First-principles data

With r²SCAN+rVV10, we obtain for monoclinic C16H14K2N6O5 in C2 a mean K on-site force constant of 43 N/m, a mean C on-site force constant of 806 N/m, a mean O on-site force constant of 434 N/m, a mean N on-site force constant of 646 N/m and a mean H on-site force constant of 232 N/m.